Simulation summary

When the reaction HCOOH* → COOH* + H* on Ru(0001) precovered with 1.3 (Cp) per nm² (1.59 nm² cell) is calculated with r2SCAN+rVV10//rev-vdW-DF2 (remark: the same calculation in rev-vdW-DF2 missed its lab check on clean surfaces' barriers; the clean surface's cell may differ in width), the coverage-induced shift of the transition-state energy from its clean-surface value, both relative to the gas phase is 0.06 eV. We ran optB88-vdW//rev-vdW-DF2 on the reaction Rh(CH2CHCHCH2)(Cp)* → Rh(CH2CHCCH2)(Cp)* + H* on Rh(111) precovered with 1.9 (Cp) per nm² (1.57 nm² cell) (remark: the same calculation in rev-vdW-DF2 missed its lab check on clean surfaces' barriers; DFT didn't follow the whole path; it binds differently on the clean surface) and found that its coverage-induced shift of the transition-state energy from its clean-surface value, both relative to the gas phase is 1.30 eV.